| Crystal | Space group | System | Functional | Result |
|---|---|---|---|---|
| orthorhombic intermetallic RuNiCu | Fmm2 | - | DFT-PBE | lattice parameter along the a axis 2.728 Å; lattice constant b 4.297 Å; lattice parameter c 12.88 Å; density 9.825 g/cm^3; mean nearest-neighbour (NN) spacing 2.488 Å; shortest Ru nearest-neighbour distance 2.521 Å |
| orthorhombic ThOs$_2$B$_2$ (thorium osmium boride) | Fddd | under biaxial strain of +1% in the (010) plane | DFT-r2SCAN | lattice parameter along the a axis 6.660 Å; lattice constant b 9.008 Å; lattice parameter c 10.23 Å; density 13.72 g/cm^3; mean nearest-neighbour (NN) spacing 2.260 Å; shortest B nearest-neighbour distance 2.111 Å |